{"formula": "KNaBiCl6", "sg": "#149", "xc": "r2SCAN+rVV10 shifted to the HSE06 gap", "refractive index perpendicular to the c axis at 589 nm": 2.06, "nc(589 nm)": 1.70}
{"formula": "BiOBr(001)/SiB3(110) stack", "xc": "r2SCAN+rVV10 with HSE06 band edges", "remark": "this method missed its lab check", "ΔEc (BiOBr relative to SiB3) [eV]": -1.72}
{"formula": "CaIr(BO3)2", "sg": "R-3", "xc": "r2SCAN", "single-axis rms displacement u_rms (Ca, 298 K) [angstrom]": 0.081, "single-axis rms displacement u_rms (Ir, 298 K) [angstrom]": 0.058, "single-axis rms displacement u_rms (B, 298 K) [angstrom]": 0.073, "single-axis rms displacement u_rms (O, 298 K) [angstrom]": 0.084}
{"formula": "BaTe4O9", "sg": "#15", "case": "Ba(i), in the growth limit that most favours this defect", "xc": "r2SCAN with HSE06 band edges", "remark": "further charges may be stable", "formation energy at the VBM for charge state +2 [eV]": -0.19}